[r2SCAN (CP2K, on a learned potential's structure)] Σ = 5 (310) grain boundary in tungsten with a substitutional F solute occupying the roomy site: GB resistance-area product (RA) = 1.557 fΩ m²
[r2SCAN] Σ27(115) grain boundary in Cu with C at both interstitial site 1 and the loose substitutional site (2-fold supercell): segregation energy per point defect = -0.939 eV, GB energy = -0.102 J m⁻², excess free volume = 0.836 Å, GB resistance-area product (RA) = 0.7491 fΩ m²
[HSE06 (our DFT code, cutoff ev: 320)] O2 on clean K(110): O2 dissociation barrier = 0.00 eV, energy change on dissociative chemisorption of O2 = -5.17 eV
[PET-MAD (a learned potential)] Si diffusion at the SiO2/Si(001) interface via the SiH2–Si⁴⁺–NH path with both end groups replacing O (model A, around 19, ∠Si–O–Si = 144° and 155°): formation energy referenced to the atom in crystalline Si = 3.39 eV, energy change ΔE of the diffusion jump = 0.0968 eV
[OrbMol (a learned potential, on PBE0 structures)] H3Ge-NH2 bond activation by insertion of AlF: E(separated reactants) − E(complex) = 43.06 kJ/mol, ΔE‡_ins = 45.81 kJ/mol, energy change of the reaction = -165.29 kJ/mol
[HSE06 (VASP, on relaxed structures)] Si hopping along O-Si⁴⁺-O in amorphous SiO2, model E (around 32: Si-O-Si 120° and 133°): energy change ΔE of the diffusion jump = 0.620 eV, migration energy barrier = 2.02 eV
[HSE06 + SOC] Al_Si at the a-Ti0.50Si0.50/Si contact (sample 7, plane 2, site 3, neighbours: 1 Ti, 4 Si): segregation energy relative to the bulk = -1.38 eV, electron injection barrier shift = 0.270 eV
[PET-MAD (a learned potential)] oxygen adlayer on a Pd(111) slab strained by +1%: E_ads(O) at 1/4 ML = -2.30 eV, E_ads(O) from 1/4 to 1/2 ML = -1.67 eV, oxygen adsorption energy for the coverage step from 1/2 to 1 ML = -0.3 eV, perpendicular O–substrate stretch at θ = 1/4 ML = 455 cm⁻¹
[PET-MAD (a learned potential)] O-decorated Σ3(111) boundary in Mo (interstitial position 2, 2× supercell): segregation energy per point defect = -2.13 eV, GB energy = 0.807 J m⁻², excess free volume = 0.317 Å
[LDA (SIESTA, on a learned potential's structure, single-ζ)] (10-11) grain boundary in Ru with interstitial O at site 3 and substitutional O at the tight site (2-fold supercell): GB resistance-area product (RA) = 0.7298 fΩ m²
[a tunnelling model on HSE06 (our DFT code, unrelaxed)] Ga substituting for Ge in plane 3 (site 5, 2 Ge and 2 Si neighbors) at the a-Ti0.50(Si,Ge)0.50/Si0.5Ge0.5 interface, wide sample 7: log10(ρc [Ω·cm²]) = -9.27
[r2SCAN (our DFT code, on a learned potential's structure, coarse mesh)] Rh Σ11(113) grain boundary with C at interstitial site 1: segregation energy per point defect = 0.0122 eV, GB energy = 0.515 J m⁻²
[a tunnelling model on r2SCAN (VASP, relaxed)] substitutional P on Si site 13 (6 Ti and 1 Si neighbors) in the film of the amorphous Ti0.50Si0.50/Si contact (sample 8): log10(ρc [Ω·cm²]) = -9.18
[the mean of r2SCAN and BEEF-vdW] oxygen on Ru(0001) at +2% strain, after 3 L of O2 at 350 K: adsorption energy E_ads of the final O adatoms = -2.31 eV, adsorption energy averaged over all adsorbed O atoms = -2.90 eV
[the mean of r2SCAN and BEEF-vdW] oxygen adlayer on an Ir(111) slab strained by +6.5%: E_ads(O) at 1/4 ML = -2.36 eV, adsorbate-induced work function change at 1/4 ML = -0.059 eV, perpendicular O–substrate stretch at θ = 1/4 ML = 372 cm⁻¹, ΔE for exchanging the top two layers in the presence of oxygen = 0.00 eV atom⁻¹
[LDA (CP2K, on a learned potential's structure)] a Σ5(310) grain boundary in W with Si for its roomy atom: GB resistance-area product (RA) = 2.069 fΩ m²
[PET-MAD (a learned potential)] Sb hopping along Si⁰-Si²⁺-O at a Si(110)/SiO2 interface, model A (entry 15: Si-Si 2.33 Å, Si-O-Si 139°) at -1.2% strain: energy change ΔE of the diffusion jump = 1.19 eV, migration energy barrier = 2.16 eV
[r2SCAN (our DFT code, relaxing)] a (10-11) grain boundary in Ru with C in hole 3 and C for its tight atom: segregation energy per point defect = -0.747 eV, GB energy = -1.22 J m⁻², excess free volume = 1.02 Å, GB resistance-area product (RA) = 0.804 fΩ m²
[OrbMol (a learned potential, on PBE0 structures)] attack on F2(HO)Si–OH by two HF molecules: ΔE‡ = -0.032 eV, reaction energy = -0.336 eV
[a tunnelling model on r2SCAN (VASP, relaxed)] antimony substituted for silicon at site 3 (next to 2 Ge and 2 Si) in atomic plane 2 of wide sample 6 of an amorphous Ti0.50(Si,Ge)0.50 contact on Si0.5Ge0.5: log10(ρc [Ω·cm²]) = -9.08
[r2SCAN (VASP, four layers)] O_ads on (110)-oriented Mo: E_ads(O) at 1/4 ML = -4.44 eV, E_ads(O) from 1/4 to 1/2 ML = -4.14 eV, oxygen adsorption energy for the coverage step from 1/2 to 1 ML = -3.58 eV, adsorbate-induced work function change at 1/4 ML = -0.016 eV, perpendicular O–substrate stretch at θ = 1/4 ML = 488 cm⁻¹
[PET-MAD (a learned potential)] ruthenium (10-15) grain boundary co-doped with sulfur (interstitial site 2), oxygen (loose substitutional site) and carbon (tight substitutional site): segregation energy per point defect = -0.603 eV, GB energy = 0.796 J m⁻², excess free volume = 1.14 Å
[r2SCAN] a Σ3 twist (110) grain boundary in Mo with S for its roomy atom and S for its tight atom: segregation energy per point defect = -1.38 eV, GB energy = -1.39 J m⁻², excess free volume = 1.21 Å, GB resistance-area product (RA) = 1.006 fΩ m²
[r2SCAN] B-decorated Σ3(112) boundary in Ir (interstitial position 1, 2× supercell): segregation energy per point defect = -1.67 eV, GB energy = 0.208 J m⁻², excess free volume = 0.340 Å, GB resistance-area product (RA) = 0.5176 fΩ m²
[PET-MAD (a learned potential)] a Σ9(221) grain boundary in Rh with Cl for its roomy atom and Cl for its tight atom: segregation energy per point defect = -1.58 eV, GB energy = -1.21 J m⁻², excess free volume = 1.64 Å
[r2SCAN (VASP, relaxed)] sample 12 of the junction between amorphous Ti0.50Si0.50 and the underlying Si with one Sn atom in an interstice of the film (site 1, coordination shell of 4 Ti and 5 Si): segregation energy relative to the bulk = -0.455 eV, electron injection barrier shift = -0.137 eV, volume increase due to the dopant = 21.8 Å^3
[HSE06 + SOC] Sn-on-Si defect in atomic layer 5 (site 1, next to 4 Si atoms) of the Si/amorphous Mo0.33Si0.67 junction, sample 2: segregation energy relative to the bulk = 0.112 eV, electron injection barrier shift = -0.0157 eV
[HSE06 (our DFT code, unrelaxed)] Se for Si in plane 1 (site 3, with 4 Ti and 2 Si as neighbours) at a contact of amorphous Ti0.50Si0.50 on Si, sample 14: segregation energy relative to the bulk = -1.99 eV, electron injection barrier shift = -0.0764 eV
[HSE06 + SOC] In_Si at the a-Mo0.33Si0.67/Si contact (sample 1, plane 2, site 3, neighbours: 1 Mo, 4 Si): segregation energy relative to the bulk = -2.03 eV, electron injection barrier shift = 0.152 eV
[PET-MAD (a learned potential)] B hop along O-Si(IV)-O (thick rough SiO2/Si(001) interface, model C, around site 32, θ(Si-O-Si) = 147° and 149°, strain ε = -5.0%, charge q = +1): energy change ΔE of the diffusion jump = -0.293 eV, migration energy barrier = 1.98 eV
[HSE06] Si jump along the Sn–O–Si(IV) linkage at the Si(001)–SiO2 interface (Sn on the Si(II) site, model A, crossing no. 17, Si–O–Si angle of 144°): formation energy referenced to the atom in crystalline Si = 1.57 eV, energy change ΔE of the diffusion jump = 1.78 eV
[OrbMol (a learned potential, on PBE0 structures)] H3Si-SiH3 bond activation by insertion of C(OH)(CH3): ΔE‡_ins = -6.45 kJ/mol, energy change of the reaction = -239.05 kJ/mol, singlet–triplet splitting of the attacking species = 135.38 kJ/mol